DFT results

(001)-oriented NbPO$_5$ surface (P4$_2$/m, no. 84) by r2SCAN -> ionization potential 7.98 eV
(120)-oriented BeMg$_2$B$_2$C$_3$ surface (Amm2, no. 38) by r2SCAN+rVV10 -> ionization potential 4.06 eV
(10$\bar{1}$)-oriented WPdCa$_2$O$_6$ surface (P2$_1$/c, no. 14) by r2SCAN -> ionization potential 4.74 eV
(001)-oriented Ta$_2$TiON$_4$ surface (Pmma, no. 51) by r2SCAN -> ionization potential 6.04 eV
(01$\bar{1}$1)-oriented α-quartz SiO$_2$ surface by PBEsol -> ionization potential 7.99 eV; vs measured: SiO2 (amorphous): ionisation energy = 9.4 eV
(111)-oriented beta-SrBr$_2$ surface (Fm$\bar{3}$m, no. 225) by r2SCAN -> ionization potential 7.07 eV
(120)-oriented orthorhombic BeSiN$_2$ surface by r2SCAN -> ionization potential 5.74 eV
(110)-oriented MgPo surface (F$\bar{4}$3m, no. 216) by r2SCAN+rVV10 -> ionization potential 5.66 eV